Computed values

## A-type promethium sesquioxide, at 300 K
r2SCAN meta-GGA results
lattice contribution to the thermal conductivity: 5.7 W/m·K
isotopically pure lattice thermal conductivity: 5.7 W/m·K
lattice thermal conductivity of a polycrystal with 100 nm grains: 4.2 W/m·K
lattice thermal diffusivity α_L: 2.5 mm²/s
volumetric specific heat at constant volume: 2.29 MJ/(m³ K)
anharmonic phonon line width in % of frequency (heat-capacity-weighted average): 2.9

## monoclinic dysprosium(III) oxide
r2SCAN meta-GGA results
mean force-constant self-term for Dy: 255 N/m
mean force-constant self-term for O: 170 N/m